Calculated properties

wurtzite InP (space group P63mc); r2SCAN+rVV10 and r2SCAN (remark: signs depend on the cell's orientation); piezo coefficient d15 -2.5 pC/N; piezo coefficient d31 -0.8 pC/N; piezo coefficient d33 1.0 pC/N
chalcopyrite LiInTe2 (space group I-42d), at 300 K; r2SCAN+rVV10; cubic force at classical thermal amplitudes (% of harmonic) 24; % of heat-carrying phonon scattering from 4ph processes 23; wave-like tunneling share of κL in percent 2
F7 Nb1 Sn1 (space group P21/m), holes; r2SCAN+SOC; thermoelectric power (TEP) at 300 K with doping of 1e+18 per cubic centimetre 752 μV K⁻¹; thermoelectric power (TEP) at 300 K with doping of 1e+19 per cubic centimetre 553 μV K⁻¹; thermoelectric power (TEP) at 300 K with doping of 1e+20 per cubic centimetre 355 μV K⁻¹; thermoelectric power (TEP) at 300 K with doping of 1e+21 per cubic centimetre 158 μV K⁻¹
Rb2PaF7 (space group C2/c), holes; HSE06+SOC (remark: The holes are so heavy that they may hop rather than move in bands, which the calculation assumes); thermoelectric power (TEP) at 300 K with doping of 1e+18 per cubic centimetre 738 μV K⁻¹; thermoelectric power (TEP) at 300 K with doping of 1e+19 per cubic centimetre 540 μV K⁻¹; thermoelectric power (TEP) at 300 K with doping of 1e+20 per cubic centimetre 341 μV K⁻¹; thermoelectric power (TEP) at 300 K with doping of 1e+21 per cubic centimetre 143 μV K⁻¹